Calculated properties

ordered Hf0.5Ti0.5ZrPtSi3 (Cm, monoclinic)
functional: DFT (PBEsol)
formation energy per atom: -0.69 eV per atom

Mn2NiPd (P4/nmm, tetragonal)
functional: PET-OMat-S (machine-learned potential)
remark: not the ground state
formation energy per atom: -0.06 eV per atom

Ti2CdBr4 (C2/m, monoclinic)
functional: rev-vdW-DF2
formation energy per atom: -1.12 eV per atom

AlSeCl7 (P1, triclinic)
functional: r2SCAN+rVV10
remark: doubtful: it includes the strain energy of another functional's geometry
formation energy per atom: -1.11 eV per atom

LaPd4Al3 (R-3m)
functional: SCAN
remark: doubtful: it includes the strain energy of another functional's geometry
formation energy per atom: -1.02 eV per atom

Pb2Al2O5 (Immm, orthorhombic)
functional: DFT (r2SCAN)
formation energy per atom: -1.97 eV per atom

Cs2TaBr6 (P-3m1)
functional: DFT (r2SCAN)
formation energy per atom: -1.64 eV per atom

Ca4N2Se (Cmcm)
functional: DFT (PBEsol)
formation energy per atom: -1.21 eV per atom

Ir8Li3HgGe4 (I4/mmm, tetragonal)
functional: DFT (LDA)
remark: doubtful: it includes the strain energy of another functional's geometry
formation energy per atom: -0.12 eV per atom

Co3PdTe8 (C2/m)
functional: WC
remark: doubtful: it includes the strain energy of another functional's geometry
formation energy per atom: -0.13 eV per atom

C18H12N2O2 (C2, monoclinic)
functional: DFT (LDA)
remark: doubtful: it includes the strain energy of another functional's geometry
formation energy per atom: -0.03 eV per atom

Rb2Se5 (C2/m, monoclinic)
functional: RPA@r2SCAN
formation energy per atom: -0.68 eV per atom